Rb2SrSn2Se4 (space group C2/m), P substituting for Se (7-fold site), 1 in 12 by r2SCAN => ΔE_sub 2.3 eV